DFT results

Zn-doped GaN (P63mc, 2.08% of Ga sites substituted, 9.2×10²⁰ cm⁻³) (periodic dopants in the neutral charge state, lattice vectors of the r2SCAN-relaxed undoped host, spin-orbit effects omitted) was studied in HSE06 on r2SCAN geometries (remark: this method missed its lab check), where its optical effective mass along c (undoped host with as many holes in rigid bands) equals 1.37 m_e and its optical effective mass perpendicular to c (undoped host with as many holes in rigid bands) equals 1.38 m_e.
Within ωB97M-V//ωB97X-D3(BJ), the unimolecular decomposition of the isolated, weakly bound W(CO)5(OH2)⁻ complex to W(CO)4(OH2)⁻ and CO (remark: not checked against measurements) is found to have a dissociation energy at 0 K of 1.83 eV.